Formula & Space group & Case & Method & Remark & Result \\
\hline
InGaZnO4 & P2/m & Ga_Zn-N_O complex, an ordered alloy & r2SCAN & - & (+1/0) CTL above the VBM 0.55 eV \\
skippenite (Bi2TeSe2) & R-3m & Te vacancy, in the growth that favours it most & r2SCAN+rVV10 with HSE06 band edges & - & formation energy at the VBM for charge state +2 -0.11 eV; formation energy at the VBM for charge state +1 0.74 eV; formation energy at the VBM for charge state 0 1.41 eV \\
ZnZrNb2O8 & P2 & interstitial H, in the growth that favours it most & r2SCAN with HSE06 band edges & - & defect formation energy at mid-gap -0.12 eV \\
(10-1)-oriented Y2FeCrO6 surface & P21/c & terminated by 2 O over O & r2SCAN+U & - & change in distance of the outermost O atoms from the slab midplane on relaxation -0.19 Å \\
ZnGaON & Pca21 & F on O's site, in equilibrium with the phases into which the crystal would decompose & r2SCAN with HSE06 band edges & - & formation energy at the VBM for charge state +1 -1.50 eV; formation energy at the VBM for charge state 0 1.15 eV \\
BaMgO2 & P4/nmm & point defect N_O, site 2c at 0.25 0.25 0.66 & r2SCAN with HSE06 band edges & - & PL band width W(300 K) for hole capture by the -1 state 0.52 eV \\
GeP3 & R-3m & (10-14) surface, ending in 2 P over P & r2SCAN & - & direction-averaged surface stress (tensile positive) 0.1 N/m \\
EuCdPb & P63mc & dilute Al solute & r2SCAN & it replaces Pb; with a chemical potential of -0.78 eV for the replaced atom & dissolution energy from the elemental solute -0.31 eV \\
YVB4 & Pbam & neutral point defect v_B, site 4h at 0.21 0.81 0.5, B-rich & r2SCAN & - & E_f 2.95 eV \\
ZrAu2 & I4/mmm & neutral point defect V_Zr, Zr-rich & r2SCAN & - & E_f 1.97 eV \\
Sr3AlN3 & P21/c & (100) surface, ending in 2 Sr over N, from the bulk band edges & HSE06 & The ionisation energy lies outside the usual range, so it may be wrong & EA -0.92 eV \\
(103)-oriented Sr8Bi4OF2 surface & I4/mmm & terminated by half a layer of SrO over Sr, from the bulk band edges & r2SCAN+rVV10 & - & valence band maximum below the vacuum level 2.39 eV \\